DFT results

Q: What does SevenNet-0 (machine-learned potential) give for LiTe2O6 [Fd-3m]?
A: The minimum optical phonon frequency ω_min at the Γ point (imaginary modes negative) is -232.7 cm^-1.

Q: What does MACE-MPA-0 (machine-learned potential) give for CsNC [Amm2] (fixed CsNO cell) (remark: doubtful: it relaxed to a cell whose proportions differ from the given one's by over 8%)?
A: The minimum optical phonon frequency ω_min at the Γ point (imaginary modes negative) is 64.01 cm^-1.

Task: estimate the PBEsol result for Y2InN3 [P-3m1] (at 5 GPa).
Answer: minimum optical phonon frequency ω_min at the Γ point (imaginary modes negative) 103.8 cm^-1 and mean electronic dielectric constant ε_∞ 9.091

Task: estimate the PBEsol result for YAg2P2 [I4/mmm].
Answer: minimum optical phonon frequency ω_min at the Γ point (imaginary modes negative) 54.71 cm^-1

Q: What does MACE-MPA-0 (machine-learned potential) give for AlTaO4 [I-4m2]?
A: The minimum optical phonon frequency ω_min at the Γ point (imaginary modes negative) is 158.8 cm^-1.

Task: estimate the PET-MAD-S 1.6 (machine-learned potential) result for CdZnSeTe [P3m1] ([1-100] axis strained uniaxially by -4.5%).
Answer: minimum optical phonon frequency ω_min at the Γ point (imaginary modes negative) 38.53 cm^-1

Q: What does PBE give for RbKCl2 [P4/mmm] ([001] axis strained uniaxially by -0.8%)?
A: The minimum optical phonon frequency ω_min at the Γ point (imaginary modes negative) is 28.90 cm^-1, the mean electronic dielectric constant ε_∞ is 2.579, the mean long-wavelength refractive index is 1.606 and the birefringence (n_e − n_o) is 0.000.

Q: What does PET-MAD-S 1.6 (machine-learned potential) give for Sc2Sb2SeTe5 [Pm]?
A: The minimum optical phonon frequency ω_min at the Γ point (imaginary modes negative) is 43.29 cm^-1.

Q: What does MACE-MPA-0 (machine-learned potential) give for a sheet of HfSSe (+2.4% biaxial strain in its plane)?
A: The minimum optical phonon frequency ω_min at the Γ point (imaginary modes negative) is 108.1 cm^-1.

Q: What does PBEsol give for CaIr2As2 [I4/mmm]?
A: The minimum optical phonon frequency ω_min at the Γ point (imaginary modes negative) is 91.24 cm^-1.

Q: What does MACE-MPA-0 (machine-learned potential) give for Ge5Si [P3m1] (biaxially strained by +1.5% in the (11-20) plane)?
A: The minimum optical phonon frequency ω_min at the Γ point (imaginary modes negative) is 64.19 cm^-1.

Task: estimate the AM05 result for hcp Y.
Answer: minimum optical phonon frequency ω_min at the Γ point (imaginary modes negative) 88.52 cm^-1

Q: What does PBE give for VTaO4 [P-4m2]?
A: The minimum optical phonon frequency ω_min at the Γ point (imaginary modes negative) is -112.7 cm^-1.

Task: estimate the PBE result for MgZnSe2 [P6_3mc].
Answer: minimum optical phonon frequency ω_min at the Γ point (imaginary modes negative) 32.20 cm^-1

Q: What does PBE give for Cs2NaI3 [P-3m1] (remark: doubtful)?
A: The minimum optical phonon frequency ω_min at the Γ point (imaginary modes negative) is 30.99 cm^-1.

Q: What does MACE-MPA-0 (machine-learned potential) give for Cd2SSe [P-4m2]?
A: The minimum optical phonon frequency ω_min at the Γ point (imaginary modes negative) is 43.15 cm^-1.